[ωB97X-D3(BJ)] complex of Rh(C2H5)3 with Zn(C2H5)Cl formed when Rh(C2H5)2Cl and Zn(C2H5)2 exchange ligands in the gas phase, singlet: Rh–Cl separation for the bond that undergoes scission in the reaction = 2.56 angstrom, Mayer bond index of the Rh-Cl bond that the reaction cleaves = 0.42, Zn–C separation for the bond that undergoes scission in the reaction = 2.59 angstrom, Mayer bond index of the Zn-C bond that the reaction cleaves = 0.17, rhodium–carbon distance for the bond that the reaction forms = 2.02 angstrom, rhodium-carbon bond order from Mayer analysis for the bond that the reaction forms = 0.85
[ωB97X-D3(BJ)] the product complex of the gas-phase ligand exchange RhH2Cl + SiH4 → RhH3 + SiH3Cl, singlet: Rh–Cl separation for the bond that undergoes scission in the reaction = 3.94 angstrom, Mayer bond index of the Rh-Cl bond that the reaction cleaves = 0.02, Si–H separation for the bond that undergoes scission in the reaction = 2.60 angstrom, Mayer bond index of the Si-H bond that the reaction cleaves = 0.04, rhodium–hydrogen distance for the bond that the reaction forms = 1.51 angstrom, rhodium-hydrogen bond order from Mayer analysis for the bond that the reaction forms = 0.92